Crystal	Space group	Theory	Remark	Result
Im-3m Mo (100)/Cmcm TiSi2 (010) interface	-	r²SCAN+rVV10	-	interfacial work of separation 4.80 J m⁻²; shortest interatomic distance across the interface 2.44 angstrom; work function difference (Mo minus TiSi2) -1.42 eV
P2_1/c HfO2 (111)/I4/mmm XeF2 (101) interface	-	r²SCAN+rVV10	-	interfacial work of separation 0.618 J m⁻²; shortest interatomic distance across the interface 2.32 angstrom; interface dipole 0.738 eV
Nb6FeAl	Pm-3, cubic	rev-vdW-DF2	-	ρ 7.99 g/cm^3; decomposition energy ΔEd (compound minus competing phases) 39 meV/atom; density of states at the Fermi energy 0.76 per eV per atom
Pm-3m CoAl (111)/R-3m MgAl2Se4 (0001) interface	-	r²SCAN+rVV10 with HSE06 band edges	this method failed a lab check: a barrier's change between two metals on one substrate	electron injection barrier 0.332 eV; hole injection barrier 1.63 eV
Fm-3m Ag (100)/I4/mmm ZrAl3 (001) interface	-	r²SCAN+rVV10	-	interfacial work of separation 2.88 J m⁻²; shortest interatomic distance across the interface 2.76 angstrom; work function difference (Ag minus ZrAl3) 0.0805 eV
Fd-3m C (110)/Fm-3m ZrO2 (110) interface, coincidence cell 4	-	r²SCAN+rVV10	-	shortest interatomic distance across the interface 1.38 angstrom
R-3m Y2C (0001)/Pmn2_1 Cu2CdSiS4 (010) interface	-	r²SCAN+rVV10	this method failed a lab check: work of separation	interfacial work of separation 2.07 J m⁻²
R-3m Sb (0001)/Ia-3 La2O3 (110) interface	-	r²SCAN+rVV10 with HSE06 band edges	this method failed a lab check: a barrier's change between two metals on one substrate	electron injection barrier 2.44 eV; hole injection barrier 2.47 eV
P4_2/mnm MgSb2O6 (001)/P2_13 RuSi (100) interface, coincidence cell 2	-	r²SCAN+rVV10	-	interfacial work of separation 3.45 J m⁻²; shortest interatomic distance across the interface 1.72 angstrom; interface dipole 0.171 eV
AgIn(SeO4)2	C2/m, monoclinic	r2SCAN meta-GGA	-	work of adhesion Wad on Ag(111) (r2SCAN) 0.62 J m⁻²; r2SCAN interface energy with Ag(111) 0.63 J m⁻²; adhesion-to-cohesion ratio for contact with silver (111) at the r²SCAN level 0.34
Pm-3m YZn (110)/Pnma ScAlO3 (100) interface	-	r²SCAN+rVV10	-	shortest interatomic distance across the interface 2.31 angstrom; interface dipole 0.588 eV
P6_3/mcm Zr5Al3C (10-10)/P6_3/mmc MoSe2 (0001) interface	-	r²SCAN+rVV10 with HSE06 band edges	this method failed a lab check: a barrier's change between two metals on one substrate	electron injection barrier 0.524 eV; hole injection barrier 0.878 eV
Fm-3m Al (100)/I4/mmm K2MgH4 (001) interface	-	r²SCAN+rVV10 with HSE06 band edges	this method failed a lab check: a barrier's change between two metals on one substrate	electron injection barrier 3.84 eV; hole injection barrier 0.761 eV
Pm-3m ThRh3 (110)/Pm-3m TlBr (110) interface	-	r²SCAN+rVV10	this method failed a lab check: work of separation	interfacial work of separation 1.84 J m⁻²
GaP0.3125As0.6875/Hg0.1875Zn0.375Cd0.125Mg0.3125S heterostructure, strained to GaAs (110)	-	HSE06 with spin–orbit coupling	-	valence band step from Hg0.1875Zn0.375Cd0.125Mg0.3125S to GaP0.3125As0.6875 1.37 eV; calculated Eg(GaAs0.6875P0.3125) 1.50 eV; calculated Eg(Hg0.1875Zn0.375Cd0.125Mg0.3125S) 2.59 eV
Ir solute in Al at 400 K	-	r2SCAN meta-GGA	-	grain-boundary segregation free energy ΔG_seg -0.622 eV; E_seg at the most stable site -0.826 eV; volume change per solute atom -7.57 Å^3
ZrNbGe	I4/mmm	r2SCAN meta-GGA	-	net magnetic moment μ 0.00 μB per atom
CoSi2/InP (001)	-	r²SCAN with HSE06 band edges	this method failed a lab check: a barrier's change between two contacts on one III–V crystal; this method failed a lab check: a barrier's change between two nitrides or other such compounds on Si or Ge	electron injection barrier 0.378 eV; hole injection barrier 0.958 eV
Fm-3m BaO (100)/P4/mmm K2PdCl4 (111) heterojunction	-	r²SCAN+rVV10 with HSE06 band edges	-	valence band step from K2PdCl4 to BaO 1.76 eV; conduction band step from K2PdCl4 to BaO 1.94 eV
AlInO3/GaN interface	-	r2SCAN meta-GGA	a learned potential made the glass	density ρ of the insulating film 4.92 g/cm^3; optical permittivity of the dielectric 3.43
AlAs/Al0.25Ga0.75As0.875P0.125 heterostructure, strained to GaAs (001)	-	HSE06 with spin–orbit coupling	-	conduction band step from AlAs to Al0.25Ga0.75As0.875P0.125 0.143 eV; valence band step from Al0.25Ga0.75As0.875P0.125 to AlAs -0.398 eV; calculated Eg(AlAs) 1.97 eV; calculated Eg(Al0.25Ga0.75As0.875P0.125) 1.72 eV
Fm-3m Au (111)/P-4m2 Si3Ge (112) [diamond structure (110)] interface	-	r²SCAN+rVV10	this method failed a lab check: work of separation	interfacial work of separation 2.33 J m⁻²
Fd-3m ZnGa2O4 (110)/P2_1/c Pb2O3 (10-1) heterojunction	-	r²SCAN+rVV10 with HSE06 band edges	-	valence band step from Pb2O3 to ZnGa2O4 -0.718 eV; conduction band step from Pb2O3 to ZnGa2O4 1.71 eV
Amm2 BaTiO3 (100)/Pnma BaCu2S2 (100) interface	-	r²SCAN+rVV10	-	interfacial work of separation 1.19 J m⁻²; shortest interatomic distance across the interface 2.40 angstrom
R-3c Al2O3 (11-23)/P4_2/mbc SeO2 (100) heterojunction	-	r²SCAN+rVV10 with HSE06 band edges	-	valence band step from SeO2 to Al2O3 3.01 eV; conduction band step from SeO2 to Al2O3 6.19 eV
P4/nmm AgLaOS (001)/F-43m SiGe (110) interface	-	r²SCAN+rVV10	-	interfacial work of separation 1.37 J m⁻²; shortest interatomic distance across the interface 2.42 angstrom; interface dipole -0.691 eV
Fm-3m Rh (110)/Fd-3m La2Zr2O7 (110) interface	-	r²SCAN+rVV10	this method failed a lab check: work of separation	interfacial work of separation 1.35 J m⁻²
P4/ncc Sr3SiO5 (110)/P4_2/mnm MgTa2O6 (101) heterojunction	-	r²SCAN+rVV10 with HSE06 band edges	-	valence band step from MgTa2O6 to Sr3SiO5 0.835 eV; conduction band step from MgTa2O6 to Sr3SiO5 2.00 eV
Fd-3m C(111) on F-43m DyNiSb(110), fit 2	-	r²SCAN+rVV10 with HSE06 band edges	4f levels left out	valence band step from DyNiSb to C -1.12 eV; conduction band step from DyNiSb to C 3.75 eV
Pm-3m TiRu (100)/I4/mcm Co2B (110) interface	-	r²SCAN+rVV10	-	interfacial work of separation 5.03 J m⁻²; shortest interatomic distance across the interface 2.08 angstrom
Fm-3m RbF (100)/P4/nmm BaHfN2 (001) heterojunction	-	r²SCAN+rVV10 with HSE06 band edges	-	valence band step from BaHfN2 to RbF -5.64 eV; conduction band step from BaHfN2 to RbF -0.0452 eV
I4/m Ti5Te4(110) on Fm-3m SrO(100)	-	r²SCAN+rVV10	-	shortest interatomic distance across the interface 1.88 angstrom; interface dipole 2.59 eV